First-principles data

Formula, Space group, Case, Theory, Remark, Result
SrBi2, "P2_1/m, monoclinic", -, r2SCAN+rVV10, -, magnetic moment per atom 0.0 μ_B/atom
Ba6Ru3O14, "P3, trigonal", -, DFT (r2SCAN), -, K0 42 GPa
YGa7Se20, "Cm, monoclinic", -, rev-vdW-DF2, -, ΔHf -0.5 eV atom⁻¹
CaTi2Rh3, "P4/mmm, tetragonal", -, DFT (r2SCAN), -, ρ 7.43 g/cc; formation energy with respect to competing phases -20 meV/atom; energy of cohesion 5.37 eV atom⁻¹; total DOS at the Fermi energy 0.63 per eV per atom
TaMnAl, "Imma, orthorhombic", -, DFT (r2SCAN), -, magnetic moment per atom 0.0 μ_B/atom
SrTm2O4, Pnma, -, hybrid DFT (HSE06), without spin-orbit coupling, "smallest vertical energy difference, up to 5 eV, between the electron band and the next band near the conduction band edge in HSE06 0.48 eV"
Ca2Nb3O8, C2/m, -, DFT (r2SCAN), -, ΔHf -3.0 eV atom⁻¹
Hg2Cd3SeS4, "I-4m2, tetragonal", Bi substitutional on S (Bi_S), "r2SCAN+rVV10, against HSE06's band edges", -, donor ionization energy 0.40 eV; acceptor ionization energy 0.84 eV; deepest defect level measured from the nearest band edge 0.40 eV; defect emission peak energy 0.55 eV; defect capture barrier Eb (classical) 0.27 eV